First-principles data

Q: What does HSE06 on r2SCAN geometries give for an O vacancy (charge +1; the missing O was bonded to 3 In and 1 Zn; nearest metals In at 2.1 Å, Zn at 2.2 Å, In at 2.6 Å, In at 3.1 Å and In at 3.3 Å) in amorphous InGaZnO4 (cooled at 3 K/ps) (remark: not checked against measurements; a learned potential made the glass; it may ionize in a larger cell; this form is never the stable one in HSE06)?
A: The rms width of the whole ESR spectrum from In, Ga and H hyperfine coupling is 316.5 mT, the standard deviation of the complete electron paramagnetic resonance line shape from hyperfine coupling to all indium, gallium and hydrogen nuclei but the single largest contributor is 76.3 mT and the PR_spin (fraction of cell, ≈170 atoms) is 0.076.

Q: What does r2SCAN give for an O vacancy (charge +1; the missing O was bonded to 1 In, 1 Ga and 2 Zn; nearest metals Zn at 1.8 Å, In at 2.0 Å, Zn at 2.3 Å, Ga at 2.5 Å and Zn at 3.2 Å) in amorphous In-Ga-Zn-O (In:Ga:Zn = 1:1:2) (remark: not checked against measurements; a learned potential made the glass; it may ionize in a larger cell; this form is never the stable one in HSE06)?
A: The rms width of the whole ESR spectrum from In, Ga and H hyperfine coupling is 237.3 mT, the standard deviation of the complete electron paramagnetic resonance line shape from hyperfine coupling to all indium, gallium and hydrogen nuclei but the single largest contributor is 22.0 mT and the PR_spin (fraction of cell, ≈160 atoms) is 0.079.

Q: What does HSE06 on r2SCAN geometries give for an O vacancy holding one H (charge 0; as H on metal; the missing O was bonded to 3 Ga; nearest metals Ga at 1.1 Å, Ga at 1.8 Å, Ga at 3.0 Å, Ga at 3.5 Å and Ga at 3.7 Å) in non-crystalline Ga₂O₃ (remark: not checked against measurements; a learned potential made the glass; this form is never the stable one in HSE06)?
A: The rms width of the whole ESR spectrum from In, Ga and H hyperfine coupling is 41.4 mT, the standard deviation of the complete electron paramagnetic resonance line shape from hyperfine coupling to all indium, gallium and hydrogen nuclei but the single largest contributor is 7.4 mT and the PR_spin (fraction of cell, ≈180 atoms) is 0.035.

Q: What does r2SCAN give for interstitial H (charge 0; as H on metal; nearest metals Zn at 1.9 Å, Zn at 1.9 Å, Zn at 2.8 Å, Ga at 2.9 Å and Ga at 3.4 Å) in a-GaZnO (Ga:Zn = 1:2) (remark: not checked against measurements; a learned potential made the glass; the structure isn't a minimum in HSE06; this form is never the stable one in HSE06)?
A: The rms width of the whole ESR spectrum from In, Ga and H hyperfine coupling is 16.3 mT, the standard deviation of the complete electron paramagnetic resonance line shape from hyperfine coupling to all indium, gallium and hydrogen nuclei but the single largest contributor is 0.8 mT and the PR_spin (fraction of cell, ≈160 atoms) is 0.038.

Task: estimate the HSE06 on r2SCAN geometries result for an O vacancy (charge +1; the missing O was bonded to 3 Ga; nearest metals Ga at 1.7 Å, Ga at 1.9 Å, Ga at 2.1 Å, Ga at 2.8 Å and Zn at 3.1 Å) in a-GaZnO (Ga:Zn = 5:1) (remark: not checked against measurements; a learned potential made the glass; this form is never the stable one in HSE06).
Answer: rms width of the whole ESR spectrum from In, Ga and H hyperfine coupling 74.7 mT, standard deviation of the complete electron paramagnetic resonance line shape from hyperfine coupling to all indium, gallium and hydrogen nuclei but the single largest contributor 9.7 mT and PR_spin (fraction of cell, ≈170 atoms) 0.038

Q: What does LAK on r2SCAN geometries give for interstitial H (charge 0; as H on metal; nearest metals Zn at 1.8 Å, Zn at 1.9 Å, Zn at 2.6 Å, Ga at 2.6 Å and Zn at 3.0 Å) in amorphous In-Ga-Zn-O (In:Ga:Zn = 2:1:3) (remark: not checked against measurements; a learned potential made the glass; the structure isn't a minimum in HSE06; this form is never the stable one in HSE06)?
A: The rms width of the whole ESR spectrum from In, Ga and H hyperfine coupling is 17.0 mT, the standard deviation of the complete electron paramagnetic resonance line shape from hyperfine coupling to all indium, gallium and hydrogen nuclei but the single largest contributor is 3.9 mT and the PR_spin (fraction of cell, ≈160 atoms) is 0.041.

Task: estimate the LAK on r2SCAN geometries result for an O vacancy (charge +1; the missing O was bonded to 2 In and 2 Zn; nearest metals Zn at 1.8 Å, Zn at 1.9 Å, In at 2.0 Å, In at 2.4 Å and Ga at 3.7 Å) in amorphous In-Ga-Zn-O (In:Ga:Zn = 2:1:1) (remark: not checked against measurements; a learned potential made the glass; it may ionize in a larger cell; this form is never the stable one in HSE06).
Answer: rms width of the whole ESR spectrum from In, Ga and H hyperfine coupling 190.6 mT, standard deviation of the complete electron paramagnetic resonance line shape from hyperfine coupling to all indium, gallium and hydrogen nuclei but the single largest contributor 38.9 mT and PR_spin (fraction of cell, ≈170 atoms) 0.086

Q: What does r2SCAN give for an O vacancy (charge +1; the missing O was bonded to 1 In and 2 Zn; nearest metals Zn at 1.8 Å, In at 2.1 Å, Zn at 2.5 Å, In at 3.5 Å and In at 3.5 Å) in amorphous In-Zn oxide (In:Zn = 2:1) (remark: not checked against measurements; a learned potential made the glass; this form is never the stable one in HSE06)?
A: The rms width of the whole ESR spectrum from In, Ga and H hyperfine coupling is 235.1 mT, the standard deviation of the complete electron paramagnetic resonance line shape from hyperfine coupling to all indium, gallium and hydrogen nuclei but the single largest contributor is 5.9 mT and the PR_spin (fraction of cell, ≈170 atoms) is 0.048.